- low-density a-InGaZnO₄ (ρ = 5.24 g/cm³), Zn atom (bonded to 3 O; to 4 O without the defect; 2.92 Å from the defect) at an O vacancy (charge 0; the missing O was bonded to 1 In and 2 Zn; nearest metals In at 1.7 Å, Zn at 1.7 Å, Zn at 2.9 Å, Ga at 3.1 Å and Ga at 3.3 Å): HSE06 on r2SCAN geometries (remark: such values missed their lab check; a learned potential made the glass) ⁶⁷Zn quadrupole coupling C_Q (eQV_zz/h) 52.6 MHz